{"formula": "gas-phase Ti(C₂H₅)F₃···Zn(C₂H₅)₂ adduct formed prior to ligand exchange to Ti(C₂H₅)₂F₂ and Zn(C₂H₅)F", "case": "S = 0", "xc": "ωB97X-D3(BJ)", "Zn–F distance (bond formed in the reaction) [angstrom]": 2.77, "zinc-fluorine bond order from Mayer analysis for the bond that the reaction forms": 0.04}
{"formula": "intermediate minimum on the potential energy surface for the gas-phase ligand exchange RhF₆ + Zn(C₂H₅)₂ → Rh(C₂H₅)F₅ + Zn(C₂H₅)F", "case": "quartet, whose only reacting bonds are the old Zn-C and the new Zn-F", "xc": "ωB97X-D3(BJ)", "Zn–F distance (bond formed in the reaction) [angstrom]": 1.80, "zinc-fluorine bond order from Mayer analysis for the bond that the reaction forms": 0.81}